## hydrogenated amorphous silicon carbonitride (SiCN:H) with 39% H (modelled as Si36N22C28H54), reaction Si-C + HF → Si-F + H-C of one molecule with one Si-C bond, at one 1.89 Å bond picked as typical, with the attacked Si bonded to 3 N and 1 C, and the leaving C to 2 H and 2 Si at angles of 107°, 110° and 115° to the bond, at the transition state
r2SCAN+rVV10 results
remark: the glass is a bond-switching model
imaginary wavenumber with the rest of the glass held still: 526 cm-1
distance from the attacked Si to the leaving C: 2.38 Å
distance from the attacked Si to the molecule's F: 2.16 Å
distance from the molecule's F to the transferred H: 1.31 Å
distance from the leaving C to the transferred H: 1.23 Å

## OSG (SiCOH) with two methyl groups per three Si atoms (modeled as Si27C18O45H54), reaction Si-CH3 + HF → Si-F + CH4 of one molecule with one Si-CH3 bond, transition state of attack on Si bonded to 3 O and 1 C, at one 1.83 Å bond chosen for a low-energy TS, the leaving C linked to 3 H and 1 Si with angles of 109°, 110° and 113° to that bond
r2SCAN+rVV10 results
remark: the glass is a bond-switching model
imaginary wavenumber with the rest of the glass held still: 665 cm-1
distance from the attacked Si to the leaving C: 2.08 Å
distance from the attacked Si to the molecule's F: 1.95 Å
distance from the molecule's F to the transferred H: 1.26 Å
distance from the leaving C to the transferred H: 1.28 Å

## B/P co-doped amorphous silica (3 B and 2 P per 14 Si, Si28B6P4O75 supercell), reaction P=O + NH3 → P(NH2)-OH of one molecule with one P=O bond, at one 1.45 Å bond picked as typical, with the attacked P bonded to O at 1.45, O at 1.56, O at 1.57 and O at 1.58 Å, and the double bond's O to 1 P, at the transition state
r2SCAN+rVV10 results
remark: the glass is a bond-switching model
imaginary wavenumber with the rest of the glass held still: 1332 cm-1
distance from the attacked P to the double bond's O: 1.54 Å
distance from the attacked P to the molecule's N: 1.91 Å
distance from the molecule's N to the transferred H: 1.32 Å
distance from the double bond's O to the transferred H: 1.22 Å